1. Cs2NaCoC6N6 in Fm-3m, +2.4% biaxial strain in the (001) plane: GLLB-SC (remark: doubtful) average electron effective mass 7.21 m₀
2. Fe3Si2 in R-3m, -1.5% (0001) biaxial strain: OFR2 density of states within about 0.2 eV of the Fermi energy 0.536 states/eV per atom, spin polarization ratio near the Fermi energy -69.85 %, largest local spin magnetic moment μ_spin 1.697 μ_B, strain energy 9.195 meV/atom, direction-averaged in-plane stress σip (positive for tension) -7.913 GPa
3. LaIrRhPt3 in Imma: DFT-PBEsol bulk elastic modulus 212 GPa
4. Sc2FeZn4Ge2 in I4/mmm: HISS calculated VBM–CBM gap 0.00 eV
5. SmAuGe in Cmc21: hybrid DFT (HSE06) magnetization M 0.00 Bohr magnetons per atom
6. C20H20S2 in P-1, 2 GPa: PBEsol+D3(BJ) calculated VBM–CBM gap 2.57 eV
7. In2Al5P6As in R3m: DFT (LDA) calculated VBM–CBM gap 1.15 eV
8. Mn2NbS4 in C2/m: DFT-PBEsol crystal density 5.126 g/cc, mean nearest-neighbour distance 2.317 angstrom, unit cell dimension a 12.69 angstrom, b lattice parameter 3.206 angstrom, length of lattice vector c 5.900 angstrom, conventional unit-cell parameter β 116.7 deg
9. KZrS2 in R-3m: DFT (LDA) bulk elastic modulus 68 GPa
10. ordered In0.4Ga0.6P0.8Sb0.2 in R3m: hybrid DFT (HSE06) calculated VBM–CBM gap 0.34 eV
11. ScCuAl4Ge2 in R-3m, shear strain of +1.2% between the [0001] and [11-20] directions: HISS density of states within about 0.2 eV of the Fermi energy 0.140 states/eV per atom, strain energy 0.525 meV/atom, shear component of the stress tensor 0.785 GPa
12. Ba2HfBiO6 in P-1, -0.8% (010) biaxial strain: DFT (r2SCAN) average volume per atom 15.4 A^3/atom